First-principles data

r²SCAN+rVV10 shifted to the HSE06 gap gives Cs3KIn2Cl6 in C2/m an onset of direct absorption at 1 per μm of 4.18 eV, a calculated onset above band gap of 0.33 eV, an onset of direct absorption at 10 per μm of 4.48 eV, a direct absorption at 589 nm of 0.00 per μm and an efficiency of an ideal solar cell 0.5 μm thick by direct absorption of 0.0 %. r²SCAN+U shifted to the HSE06 gap predicts that CoB₂O₄ in C2/c has an onset of direct absorption at 1 per μm of 4.28 eV, a calculated onset above band gap of 0.03 eV, an onset of direct absorption at 10 per μm of 5.79 eV, a direct absorption at 589 nm of 0.00 per μm and an efficiency of an ideal solar cell 0.5 μm thick by direct absorption of 0.0 %. r²SCAN+U shifted to the HSE06 gap gives KFe(SeO4)2 in R-3 an onset of direct absorption at 1 per μm of 4.01 eV, a calculated onset above band gap of 0.07 eV, an onset of direct absorption at 10 per μm of 4.29 eV, a direct absorption at 589 nm of 0.00 per μm and an efficiency of an ideal solar cell 0.5 μm thick by direct absorption of 0.0 %. r²SCAN+rVV10 shifted to the HSE06 gap predicts that C₂₀H₁₄F₄O₄ in P-1 has an onset of direct absorption at 1 per μm of 3.09 eV, a calculated onset above band gap of 0.08 eV, an onset of direct absorption at 10 per μm of 3.47 eV, a direct absorption at 589 nm of 0.00 per μm and an efficiency of an ideal solar cell 0.5 μm thick by direct absorption of 3.1 %. r²SCAN+rVV10 shifted to the HSE06 gap predicts that C₂₄H₂₀Cl₂O₂ in P-1 has an onset of direct absorption at 1 per μm of 3.64 eV, a calculated onset above band gap of 0.22 eV, an onset of direct absorption at 10 per μm of 4.29 eV, a direct absorption at 589 nm of 0.00 per μm and an efficiency of an ideal solar cell 0.5 μm thick by direct absorption of 0.7 %. r²SCAN shifted to the HSE06 gap predicts that HfZrON₂ in I4mm has an onset of direct absorption at 1 per μm of 3.19 eV, a calculated onset above band gap of 0.35 eV, an onset of direct absorption at 10 per μm of 3.51 eV, a direct absorption at 589 nm of 0.00 per μm and an efficiency of an ideal solar cell 0.5 μm thick by direct absorption of 2.5 %. r²SCAN+rVV10 shifted to the HSE06 gap gives C₄H₈CuO₆ in P-1 an onset of direct absorption at 1 per μm of 4.21 eV, a calculated onset above band gap of 0.04 eV, an onset of direct absorption at 10 per μm of 4.42 eV, a direct absorption at 589 nm of 0.00 per μm and an efficiency of an ideal solar cell 0.5 μm thick by direct absorption of 0.0 %. r²SCAN+rVV10 shifted to the HSE06 gap predicts that MgCl₂·2H₂O in C2/m has an onset of direct absorption at 1 per μm of 7.03 eV, a calculated onset above band gap of 0.07 eV, an onset of direct absorption at 10 per μm of 7.79 eV, a direct absorption at 589 nm of 0.00 per μm and an efficiency of an ideal solar cell 0.5 μm thick by direct absorption of 0.0 %. r²SCAN+rVV10 shifted to the HSE06 gap predicts that C16H15ClN2O2S in P-1 has an onset of direct absorption at 1 per μm of 4.14 eV, a calculated onset above band gap of 0.03 eV, an onset of direct absorption at 10 per μm of 4.14 eV, a direct absorption at 589 nm of 0.00 per μm and an efficiency of an ideal solar cell 0.5 μm thick by direct absorption of 0.0 %. r²SCAN shifted to the HSE06 gap gives Bi₈Ti₄O₂₁ in C2 an onset of direct absorption at 1 per μm of 2.89 eV, a calculated onset above band gap of 0.11 eV, an onset of direct absorption at 10 per μm of 4.10 eV, a direct absorption at 589 nm of 0.00 per μm and an efficiency of an ideal solar cell 0.5 μm thick by direct absorption of 5.8 %. r²SCAN+rVV10 shifted to the HSE06 gap predicts that C13H14OS in P-1 has an onset of direct absorption at 1 per μm of 2.97 eV, a calculated onset above band gap of 0.09 eV, an onset of direct absorption at 10 per μm of 3.01 eV, a direct absorption at 589 nm of 0.00 per μm and an efficiency of an ideal solar cell 0.5 μm thick by direct absorption of 4.5 %. r²SCAN+U shifted to the HSE06 gap predicts that orthoferrite SmFeO₃ (remark: 4f levels left out) has an onset of direct absorption at 1 per μm of 3.75 eV, a calculated onset above band gap of 0.12 eV, an onset of direct absorption at 10 per μm of 3.96 eV, a direct absorption at 589 nm of 0.00 per μm and an efficiency of an ideal solar cell 0.5 μm thick by direct absorption of 0.5 %. r²SCAN+rVV10 shifted to the HSE06 gap predicts that C₁₄H₈Br₂ in C2/c has an onset of direct absorption at 1 per μm of 3.61 eV, a calculated onset above band gap of 0.05 eV, an onset of direct absorption at 10 per μm of 3.66 eV, a direct absorption at 589 nm of 0.00 per μm and an efficiency of an ideal solar cell 0.5 μm thick by direct absorption of 0.8 %. r²SCAN+rVV10 shifted to the HSE06 gap predicts that C₈H₂₀Cu₄N₂O₁₈P₄ in P-1 has an onset of direct absorption at 1 per μm of 4.36 eV, a calculated onset above band gap of 0.33 eV, an onset of direct absorption at 10 per μm of 4.47 eV, a direct absorption at 589 nm of 0.00 per μm and an efficiency of an ideal solar cell 0.5 μm thick by direct absorption of 0.0 %. r²SCAN shifted to the HSE06 gap gives Ca5(BO3)3F in Cm an onset of direct absorption at 1 per μm of 6.98 eV, a calculated onset above band gap of 0.93 eV, an onset of direct absorption at 10 per μm of 7.89 eV, a direct absorption at 589 nm of 0.00 per μm and an efficiency of an ideal solar cell 0.5 μm thick by direct absorption of 0.0 %. r²SCAN shifted to the HSE06 gap gives Li₂(BF₄)F in I4₁/amd an onset of direct absorption at 1 per μm of 10.30 eV, a calculated onset above band gap of 0.21 eV, an onset of direct absorption at 10 per μm of 12.68 eV, a direct absorption at 589 nm of 0.00 per μm and an efficiency of an ideal solar cell 0.5 μm thick by direct absorption of 0.0 %. r²SCAN+rVV10 shifted to the HSE06 gap predicts that C₆H₈IN₃O₂ in P-1 has an onset of direct absorption at 1 per μm of 3.32 eV, a calculated onset above band gap of 0.02 eV, an onset of direct absorption at 10 per μm of 3.41 eV, a direct absorption at 589 nm of 0.00 per μm and an efficiency of an ideal solar cell 0.5 μm thick by direct absorption of 2.1 %. r²SCAN shifted to the HSE06 gap+SOC predicts that CsKU₂O₇ in P4/mmm has an onset of direct absorption at 1 per μm of 3.63 eV, a calculated onset above band gap of 0.70 eV, an onset of direct absorption at 10 per μm of 4.15 eV, a direct absorption at 589 nm of 0.00 per μm and an efficiency of an ideal solar cell 0.5 μm thick by direct absorption of 0.9 %. r²SCAN shifted to the HSE06 gap gives Rb₃LaSb₂O₈ in P-3m1 an onset of direct absorption at 1 per μm of 4.75 eV, a calculated onset above band gap of 0.11 eV, an onset of direct absorption at 10 per μm of 5.38 eV, a direct absorption at 589 nm of 0.00 per μm and an efficiency of an ideal solar cell 0.5 μm thick by direct absorption of 0.0 %. r²SCAN+rVV10 shifted to the HSE06 gap predicts that C10H11ClN2O2S in P-1 has an onset of direct absorption at 1 per μm of 3.88 eV, a calculated onset above band gap of 0.01 eV, an onset of direct absorption at 10 per μm of 3.89 eV, a direct absorption at 589 nm of 0.00 per μm and an efficiency of an ideal solar cell 0.5 μm thick by direct absorption of 0.1 %. r²SCAN+rVV10 shifted to the HSE06 gap gives C₁₂H₁₀Br₂N₂ in P2₁/c an onset of direct absorption at 1 per μm of 3.98 eV, a calculated onset above band gap of 0.12 eV, an onset of direct absorption at 10 per μm of 4.08 eV, a direct absorption at 589 nm of 0.00 per μm and an efficiency of an ideal solar cell 0.5 μm thick by direct absorption of 0.0 %. r²SCAN+U shifted to the HSE06 gap predicts that TbMn₂O₅ in Pbam (remark: 4f levels left out) has an onset of direct absorption at 1 per μm of 3.39 eV, a calculated onset above band gap of 0.30 eV, an onset of direct absorption at 10 per μm of 3.69 eV, a direct absorption at 589 nm of 0.00 per μm and an efficiency of an ideal solar cell 0.5 μm thick by direct absorption of 2.1 %. r²SCAN+rVV10 shifted to the HSE06 gap gives C₄H₇BF₂N₂O₂ in P2₁/c an onset of direct absorption at 1 per μm of 4.31 eV, a calculated onset above band gap of 0.02 eV, an onset of direct absorption at 10 per μm of 4.42 eV, a direct absorption at 589 nm of 0.00 per μm and an efficiency of an ideal solar cell 0.5 μm thick by direct absorption of 0.0 %. r²SCAN+rVV10 shifted to the HSE06 gap predicts that C₁₂H₁₆Br₂CuN₂O₃ in P-1 has an onset of direct absorption at 1 per μm of 3.55 eV, a calculated onset above band gap of 0.05 eV, an onset of direct absorption at 10 per μm of 5.24 eV, a direct absorption at 589 nm of 0.00 per μm and an efficiency of an ideal solar cell 0.5 μm thick by direct absorption of 0.7 %.